DFT results

According to r2SCAN (VASP, relaxed), S_Ge at the a-Ti$_{0.50}$Ge$_{0.50}$/Ge contact (sample 2, plane 2, site 3, neighbours: 1 Ti, 4 Ge) has an energy change on segregation from the bulk of -1.82 eV, a change in electron barrier height (ΔΦ$_B$,n) of -0.254 eV and a volume expansion caused by the dopant of 3.52 Å³.